tetragonal Mo2TaTi (P4/mmm, tetragonal), Mo_Ta×, 32-site supercell by HSE06 hybrid DFT => DOS within ~0.4 eV of EF 1.019 states/eV per atom
tetragonal BiOBr (P4/nmm), sheet, 3 layers by rev-vdW-DF2 => E_vac − E_CBM 5.14 eV
orthorhombic As2Ge (Pbam, orthorhombic), 2D sheet, 2-layer by r2SCAN+D3(BJ)-ATM => harmonic average of the effective mass of holes over crystal directions 0.791 mₑ
cubic Br6Cs2W (Fm-3m, cubic), (111) facet, d_slab = 6.1 Å by optB88-vdW => DOS within ~0.2 eV of EF 1.523 states/eV per atom
tetragonal Al3N4Ti (I4/mmm, tetragonal), (100) facet, d_slab = 4.1 Å by PET-OMAD-S (machine-learned potential) => surface energy 1.32 J/m^2
hexagonal Ge3Hf3Ti2 (P63/mcm, hexagonal), V_Ti×, 32 atoms per supercell, pure elements as reference by PET-MAD-S 1.6 (machine-learned potential) => energy of formation 2.51 eV
monoclinic CuNiS4 (C2/c, monoclinic), 2D sheet, 2-layer by rVV10 => workfunction 5.26 eV
rhombohedral Mo2Ta2W3 (R-3m, rhombohedral), (0001) facet, d_slab = 12.9 Å by HSE06 hybrid DFT (remark: doubtful: it includes the strain energy of another functional's geometry) => surface energy 4.37 J/m^2
trigonal GaInSSe (P3m1, trigonal) by HSE06+D3 => calculated lowest direct band-gap energy E_dir 1.522 eV, harmonic average of the effective mass of holes over crystal directions 0.429 mₑ
Au8Sb (I4/mmm) by r2SCAN meta-GGA => V/N 18.4 Å³/atom
monoclinic BrClCsHgI (P21/m, monoclinic) by GAM => electron effective mass m* 0.43 mₑ
Ca2Pd4AgSb3 (P-4m2) by r2SCAN+SOC (remark: doubtful: it includes the strain energy of another functional's geometry) => formation enthalpy -0.71 eV/atom